1. amorphous indium gallium oxide with an atomic In:Ga ratio of 1:2, O atom (bonded to 3 Ga at 1.85 to 1.92 Å), quenched structure 4, no defects: r²SCAN with semicore states (remark: such values missed their lab check; a learned potential made the glass) C_Q (e²qQ/h) of ¹⁷O 6.57 MHz
2. amorphous indium gallium zinc oxide with an atomic ratio of In:Ga:Zn = 1:4:1, O atom (bonded to 2 In, 1 Ga and 1 Zn at 2.00 to 2.13 Å), quenched structure 8, no defects: LAK on r²SCAN geometries (remark: such values missed their lab check; a learned potential made the glass) C_Q (e²qQ/h) of ¹⁷O 1.50 MHz